| Formula | System | Theory | Remark | Magnitude of the static lattice energy (vibrations neglected) [kJ/mol] | Subl. enthalpy (298 K) [kJ/mol] |
|---|---|---|---|---|---|
| solid-phase Re(C5H5)(CO)3 | molecular crystal, SG P21/c, 4 f.u./primitive cell, hypothetical packing modeled on the Mn analog | r²SCAN+rVV10//rev-vdW-DF2 | the same calculation in rev-vdW-DF2 missed its lab check on differences between like compounds | 99.4 | 93.0 |